formula	system	theory	remark	r(F-Al) [angstrom]	interatomic distance of the F-Si bond (substrate to adsorbate) [angstrom]
AlN(0001) surface with three F atoms per four surface Al atoms	surface F atom (bonded to Al, and to Si of the adsorbate; 0.1 Å above the adsorbate-free surface's top heavy atom) beside reacted SiMe3Cl (split into C3H9Si (on F) and Cl (on Al)), areal coverage of 1.00 per square nanometer	r2SCAN+rVV10	the slab has an unscreened polarization field; other products may be lower	1.79	1.80